Computed values

1. S1 Se1 Zn2 (R3m), Bi atom occupying a S lattice site (site 2 of 2), 1 in 8: AM05 (remark: doubtful: it includes the strain energy of another functional's geometry) substitutional energy 3.58 eV
2. Ge2 Si3 (C2/m): PW91 (remark: doubtful: it includes the strain energy of another functional's geometry) heat of formation 0.02 eV/atom
3. fluorite-type CoSi2 (Fm-3m), (111) surface, 15.3 Å film: vdW-DF-cx (remark: doubtful: it includes the strain energy of another functional's geometry) specific surface energy 1.83 J/m^2
4. GaSe, sheet: PBEsol E_vac − E_VBM 5.88 eV
5. CsCNS (Pnma), (100) surface, 15.9 Å film: PBEsol E_vac − E_VBM 5.55 eV
6. Nb1 S3 Se1 W1 (Cm): PBE+D3(BJ) volumetric mass density 6.760 g/cc, average nearest-neighbour interatomic distance 2.437 Å, lattice parameter along the a axis 11.33 Å, lattice parameter b 6.525 Å, unit-cell parameter c 7.059 Å, ∠(a, c) of the conventional cell 121.7 degrees
7. Al2 As1 Ga1 La2 (Imm2), (010) slab, 4.3 Å film: PBEsol average DOS within approximately ±0.2 eV of the Fermi level 0.786 states/eV per atom
8. θ-CuGa₂, Ni atom occupying a Cu lattice site, 1 in 8: PBE average DOS within approximately ±0.4 eV of the Fermi level 0.254 states/eV per atom
9. Cs1 O6 Os2 (I4₁/amd), neutral O vacancy, 36-atom cell, from the pure elements: r2SCAN (remark: doubtful) formation enthalpy 2.95 eV
10. GaAl3N4 (P3m1), (11-20) surface, 6.3 Å film: HSE06@PBE E_vac − E_VBM 6.73 eV
11. LaYTa2O8 (P2): PBEsol (remark: doubtful: it includes the strain energy of another functional's geometry) heat of formation -3.34 eV/atom
12. Sn3SeTe2 (P-3m1), (11-20) surface, 8.9 Å film: HSE06 EA 3.84 eV
13. C3 Hf2 Ti1 (Cmmm), (010) slab, 13.5 Å film: PBE WF 4.31 eV
14. Ga2 In4 P3 Sb3 (Pmm2): r2SCAN+D3(BJ) calculated energy gap between occupied and unoccupied states 0.085 eV
15. Al2 Ga2 S1 Se1 Te2, 2D sheet: LDA calculated Eg 1.09 eV
16. mercury telluride (F4̄3m), (110) slab, 6.9 Å film: PBEsol EA 4.11 eV [lab value: HgTe (F-43m): electron affinity = 5.5 eV]